First-principles data

## Al₅NP₂As₂ (space group R3m, #160)
MACE-MPA-0 (machine-learned potential) results
volume: 19.6 Å³/atom

## Ti₂GeO₆ (space group C222, #21), +2.4% uniaxial strain along [100], other dimensions held
DFT (PBEsol) results
mean distance to the nearest neighbour: 1.779 Å
shortest distance from Ge to its first shell of neighbours: 1.751 Å
longest distance from Ge to its first shell of neighbours: 1.751 Å

## LaNaOS (space group P4/nmm, #129)
DFT (PBE) results
mean electron mass: 0.39 m_e

## Ni₄AgCuSn₂ (space group Pm, #6), +4.5% shear strain between [001] and [010]
r2SCAN meta-GGA results
density of states within about 0.2 eV of the Fermi level: 0.571 states/eV per atom

## α-V2O5 (space group Pmmn)
r2SCAN meta-GGA results
mean electron mass: 2.75 m_e

## W₂MoO₉ (space group Cmmm, #65), +1% uniaxial strain along [010]
DFT (PBEsol) results
remark: doubtful: the gap is so narrow that the bands may be inverted
mean electron mass: 0.22 m_e

## ScCo₄Si (space group P6̄m2, #187)
DFT (PBEsol) results
net moment: 0.67 μB/atom

## zinc-blende GaAs (space group F-43m)
MS2 results
mean electron mass: 0.05 m_e
measured: electron mass 0.067 m_e (cubic, 300 K)

## cubic BaTiO3 (space group Pm-3m)
GW (G0W0@PBE) results
computed smallest direct gap: 3.175 eV
measured: band gap 3.41 eV (thermal gap from high-temperature equilibrium conductivity (above 600 C), conductivity minimum vs PO2)

## WPI (space group P6̄m2, #187)
DFT-LDA results
density of states within about 0.2 eV of the Fermi level: 0.512 states/eV per atom

## Sc₄InAl₂GaN₈ (space group P2/m, #10), -1% uniaxial strain along [010]
PET-MAD-S 1.6+D3(BJ) (machine-learned potential) results
volume: 10.4 Å³/atom

## BaPbZr₂O₆ (space group I4̄2m, #121)
SCAN results
computed band gap: 3.66 eV